First-principles data

At the r2SCAN level, a neutral As-on-Ga antisite (site 3 of 4) in Ga2Al2N3As (Cm) (32-atom cell) (remark: doubtful: the result may have an error that comes from the set-up or the analysis) shows a mean outward shift of the defect site's first shell of neighbours of 0.197 Å. At the r²SCAN+D3(BJ) level, a neutral Mg vacancy (site 1 of 2) in Mg2Sn3ZnO6 (Pm) (24-atom cell) shows a mean outward shift of the defect site's first shell of neighbours of 0.104 Å and a largest shift of a host atom of 0.219 Å.